Task: estimate the r2SCAN+rVV10 result for LiSi2BO6 (C2, #5).
Answer: ρ 2.73 g cm⁻³, energy relative to the most stable decomposition products 39 meV atom⁻¹ and cohesive energy per atom 6.31 eV atom⁻¹

Q: What does r2SCAN+rVV10 give for cubic RbCaF3?
A: The ΔHf is -3.8 eV atom⁻¹.